Calculations on RuF on Ru(0001) with 5.9 preadsorbed N atoms per nm² (slab cell with a surface area of 1.02 nm²) with rev-vdW-DF2 yield a net Bader charge of the adsorbate of 0.50 e, an adsorption-induced work function shift Δφ of 0.13 eV and a harmonic ν$_{max}$ of the adsorbate of 618 1/cm. With rev-vdW-DF2, we obtain for tailed-C7 adsorbed on Mo(110) (tailed-C7: a ring of six bare carbon atoms with a seventh on it) a net Bader charge of the adsorbate of -3.32 e, a ΔΦ (after minus before adsorption) at one adsorbate per 1.12 nm² of 0.11 eV and a harmonic ν$_{max}$ of the adsorbate of 1144 1/cm. Calculations on CoCp(CO)2 adsorbed on amorphous Al2O3 with 7.2 F per nm² (0.90 intact molecules per nm²) with r2SCAN+rVV10 (remark: one small patch, and a learned potential made the glass; the surface is metastable, as it has a lower form; a bond of the surface opens) yield a net Bader charge of the adsorbate of 0.02 e and an adsorption-induced vacuum level shift of -0.92 eV. With rev-vdW-DF2, we obtain for CNC(CH₃)NCHO/Ir(111) a net Bader charge of the adsorbate of -0.62 e, a ΔΦ (after minus before adsorption) at one adsorbate per 1.03 nm² of -1.31 eV and a harmonic ν$_{max}$ of the adsorbate of 3069 1/cm. Calculations on HBr adsorbed on a free monolayer of WSe2 (coverage 0.66 per nm², intact) with r2SCAN+rVV10 yield a net Bader charge of the adsorbate of -0.03 e and an adsorption-induced vacuum level shift of 0.21 eV. Calculations on the CCCHCHCCHCHCH ring adsorbed on Rh(111) with rev-vdW-DF2 yield a net Bader charge of the adsorbate of -0.49 e, a ΔΦ (after minus before adsorption) at one adsorbate per 1.01 nm² of -1.08 eV and a harmonic ν$_{max}$ of the adsorbate of 3074 1/cm. Calculations on MoF$_6$ adsorbed on Co(0001) bearing a monolayer H overlayer in fcc hollows (1.19 intact molecules per nm²) with r2SCAN+rVV10 yield a net Bader charge of the adsorbate of -0.42 e, a ΔWF on adsorption of 1.42 eV and an adsorbate spin magnetic moment from Hirshfeld partitioning (absolute value) of 0.38 μB. Calculations on SiHMe3 adsorbed on α-quartz SiO2(0001) with 9.7 geminal silanols per nm² (coverage 0.70 per nm², intact) with r2SCAN+rVV10 yield a net Bader charge of the adsorbate of 0.02 e and an adsorption-induced vacuum level shift of -0.20 eV. Calculations on HF adsorbed on bare zinc-blende ZnS(110) (0.82 intact molecules per nm²) with r2SCAN+rVV10 yield a net Bader charge of the adsorbate of -0.05 e and an adsorption-induced vacuum level shift of 0.03 eV. Calculations on CO$_2$ adsorbed on silicon (100)-(2×1) with one OH and one H on every dimer, the OH groups lined up on the same side of the row (0.85 intact molecules per nm²) with r2SCAN+rVV10 (remark: at best metastable, as a reacted form is lower in r2SCAN+rVV10) yield a net Bader charge of the adsorbate of -0.02 e and an adsorption-induced vacuum level shift of 0.11 eV. Calculations on Ti(CH3)Cp adsorbed on Si-terminated C49-TiSi2(021) (axes a < c < b) with rev-vdW-DF2 yield a net Bader charge of the adsorbate of 0.12 e, a ΔΦ (after minus before adsorption) at one adsorbate per 1.36 nm² of -0.70 eV and a harmonic ν$_{max}$ of the adsorbate of 3153 1/cm. With rev-vdW-DF2, we obtain for Ir(cyclo[CCHCHCHCH])(CO)2 adsorbed on Al/Ir-terminated IrAl(110) a net Bader charge of the adsorbate of -1.29 e, a ΔΦ (after minus before adsorption) at one adsorbate per 1.79 nm² of -0.06 eV and a harmonic ν$_{max}$ of the adsorbate of 3134 1/cm. Calculations on B$_2$H$_6$ on an initially clean (100) surface of TiN (0.86 intact molecules per nm²) with r2SCAN+rVV10 yield a net Bader charge of the adsorbate of -0.14 e and a ΔWF on adsorption of 0.00 eV. Calculations on SiMe2Cl2 adsorbed on bare NiAl(110) (1.08 intact molecules per nm²) with r2SCAN+rVV10 (remark: at best metastable, as a reacted form is lower in r2SCAN+rVV10) yield a net Bader charge of the adsorbate of -0.05 e and a ΔWF on adsorption of 0.07 eV. Calculations on HCl on an initially clean (110) surface of In$_{0.5}$Ga$_{0.5}$As (0.69 intact molecules per nm²) with r2SCAN+rVV10 (remark: the alloy is an ordered stand-in; at best metastable, as a reacted form is lower in r2SCAN+rVV10) yield a net Bader charge of the adsorbate of -0.10 e and an adsorption-induced vacuum level shift of 0.03 eV. With r2SCAN+rVV10, we obtain for AlMe2(OiPr) adsorbed on Si0.5Ge0.5(100), with OH on each dimer's Si and H on its Ge, on alternate sides of the row (0.82 intact molecules per nm²) (remark: one random arrangement of the alloy; at best metastable, as a reacted form is lower in r2SCAN+rVV10) a net Bader charge of the adsorbate of 0.02 e and an adsorption-induced vacuum level shift of -0.31 eV. Calculations on Ni(111) with adsorbed SiH$_3$ with rev-vdW-DF2 yield a net Bader charge of the adsorbate of 0.24 e, a ΔΦ (after minus before adsorption) at one adsorbate per 0.85 nm² of -0.38 eV and a harmonic ν$_{max}$ of the adsorbate of 2148 1/cm. With rev-vdW-DF2, we obtain for Hf(NH$_3$)F$_3$ on Hf/N-terminated HfN(100) (remark: the program warned about an electronic state) a net Bader charge of the adsorbate of -0.51 e, a ΔΦ (after minus before adsorption) at one adsorbate per 1.03 nm² of -0.56 eV and a harmonic ν$_{max}$ of the adsorbate of 3404 1/cm. With rev-vdW-DF2, we obtain for SiHCH$_2$CHCH$_2$ adsorbate on PtSi(011) with Si termination, indexed with axes b < a < c a net Bader charge of the adsorbate of -0.67 e, a ΔΦ (after minus before adsorption) at one adsorbate per 1.58 nm² of -0.45 eV and a harmonic ν$_{max}$ of the adsorbate of 2992 1/cm. With rev-vdW-DF2, we obtain for c-CH(SiI$_2$)CHCHCHCH on NiSi(111) with mixed Ni/Si termination a net Bader charge of the adsorbate of -2.16 e, a ΔΦ (after minus before adsorption) at one adsorbate per 1.16 nm² of -0.46 eV and a harmonic ν$_{max}$ of the adsorbate of 2980 1/cm. With r2SCAN+rVV10, we obtain for Ti(OiPr)4 adsorbed on bare W(110) (0.67 intact molecules per nm²) a net Bader charge of the adsorbate of -0.77 e and a ΔWF on adsorption of -1.38 eV. Calculations on TaCp2 adsorbed on Si-terminated TaSi2(10-12) with rev-vdW-DF2 yield a net Bader charge of the adsorbate of 0.37 e, a ΔΦ (after minus before adsorption) at one adsorbate per 2.04 nm² of -0.60 eV and a harmonic ν$_{max}$ of the adsorbate of 3173 1/cm. With r2SCAN+rVV10, we obtain for HF adsorbate on the clean (110) surface of copper (0.93 intact molecules per nm²) a net Bader charge of the adsorbate of -0.08 e and a ΔWF on adsorption of 0.15 eV. Calculations on SiFN(CH$_3$)$_2$ on Si-terminated NiSi$_2$(111) with rev-vdW-DF2 yield a net Bader charge of the adsorbate of -0.24 e, a ΔΦ (after minus before adsorption) at one adsorbate per 1.15 nm² of -0.51 eV and a harmonic ν$_{max}$ of the adsorbate of 3023 1/cm.